First-principles data

amorphous form of InGaZnO4, Ga atom (bonded to 4 O; 2.98 Å from the defect) at interstitial H (charge -1; as H on metal; nearest metals Zn at 1.7 Å, Ga at 1.8 Å, Zn at 2.7 Å, Ga at 2.9 Å and Zn at 3.0 Å) | HSE06 on r2SCAN geometries (remark: such values missed their lab check; a learned potential made the glass; usually not the lowest form at this charge) | nuclear quadrupole coupling constant C_Q of ⁷¹Ga: 12.3 MHz